Within r2SCAN with HSE06 band edges, a titanium interstitial in Ga4TiO8 (space group C2/m) (remark: further charges may be stable) is found to have an emission FWHM at 300 K for hole capture in charge state +3 of 0.64 eV.
Within r2SCAN+rVV10, cubic Ge (111) on a trigonal CaZn2As2 (0001) substrate is found to have an ideal work of separation of 1.20 J/m2 and an interface dipole barrier of 0.17 eV.
Within r2SCAN+rVV10 shifted to the HSE06 gap, Na2CeNdSe4 (space group P2/m) (remark: 4f levels left out) is found to have a calculated absorption onset relative to the band gap of 0.17 eV, an energy at which direct absorption first reaches 10 per micrometre of 4.80 eV, a direct contribution to the absorption coefficient at 589 nm of 0.00 per μm and an ideal solar cell efficiency for a 0.5 μm thick absorber with direct absorption only of 5.0 %.
Within r²SCAN, VFePd14 (space group P4/mmm) is found to have a net magnetization of 0.3 μB/atom.
Ag2MgCr2O8 (space group Amm2) was studied in r²SCAN, where its rms displacement of Cr along the a axis at 298 K equals 0.126 Å, its RMS atomic displacement (Cr, b axis, 298 K) equals 0.115 Å, its r.m.s. amplitude of thermal vibration of Cr along the c-axis at T = 298 K equals 0.106 Å, its rms displacement of O along the a axis at 298 K equals 0.151 Å, its RMS atomic displacement (O, b axis, 298 K) equals 0.159 Å and its r.m.s. amplitude of thermal vibration of O along the c-axis at T = 298 K equals 0.138 Å.
double perovskite Sr2CoNbO6 (space group Fm-3m) (temperature: 600 K) was studied in r2SCAN+U, where its 50% quantile of the κ_L-weighted phonon frequency distribution for a 100 nm grain size equals 164 1/cm and its 90% quantile of the κ_L-weighted phonon frequency distribution for a 100 nm grain size equals 403 1/cm.
Within r²SCAN, the 193Ir Mössbauer spectrum of SrIrO3 (space group R-3c) is found to have a quadrupole splitting ΔE_Q of Ir of 1.07 mm/s, a V_zz(Ir) of 6.93 ×10²¹ V/m² and an electric field gradient asymmetry η at the iridium nucleus of 0.03.
AuAsTe4 (space group C2/m) was studied in r2SCAN+rVV10, where its elastic constant C46 equals -1.0 GPa.